First-principles data

Li9Nd3Cu4 in P4/mmm by the learned potential PET-OMat, at its own relaxed structure and not DFT's -> volume in a learned potential, at its own relaxed structure 20.28 Å³ per atom, formation energy in a learned potential, at its own relaxed structures -0.043 eV per atom, energy above rivals in a learned potential, at its own relaxed structures 45 meV per atom
La3FeSb6 in C222 by r2SCAN -> calculated band gap 0.00 eV